PBE run on I1 S4 Ti2 Y1 [P4/mmm] finished: DOS near EF (about ±0.2 eV) = 0.550 states/eV per atom
PBEsol run on Ge1 Ni3 Pt1 Si3 [Pm] finished: DOS near EF (about ±0.2 eV) = 0.288 states/eV per atom
LDA run on Co2 Ge1 Si1 [P4/mmm] finished: DOS near EF (about ±0.2 eV) = 0.961 states/eV per atom, mean carrier speed at the Fermi energy = 2.829 10⁵ m/s, spin polarization P close to the Fermi level = -35.79 %, maximum local spin moment = 0.350 Bohr magnetons
PBE run on CuSbTe2 [R3m] finished: DOS near EF (about ±0.2 eV) = 0.357 states/eV per atom, mean carrier speed at the Fermi energy = 3.643 10⁵ m/s
r2SCAN run on As1 B2 N1 [C2/m], -3% biaxial strain in the (001) plane, other dimensions held finished: DOS near EF (about ±0.2 eV) = 0.105 states/eV per atom
PBE run on awaruite (Ni₃Fe) finished: DOS near EF (about ±0.2 eV) = 0.772 states/eV per atom, mean carrier speed at the Fermi energy = 2.851 10⁵ m/s, spin polarization P close to the Fermi level = -60.17 %, Voigt–Reuss–Hill shear modulus = 95.21 GPa, polycrystalline Young's modulus (Hill) = 245.6 GPa, stiffness matrix element C11 = 275.8 GPa [measured: C11 = 246 GPa (298 K)]
PBEsol run on C1 Hf5 N4 [C2/m] finished: DOS near EF (about ±0.2 eV) = 0.280 states/eV per atom
PBEsol run on HfZr3CN3 [R3m], +1.5% uniaxial strain along [1-100], other dimensions held finished: DOS near EF (about ±0.2 eV) = 0.308 states/eV per atom, strain energy Es = 3.741 meV atom⁻¹, uniaxial stress σ (positive in tension) = 6.796 GPa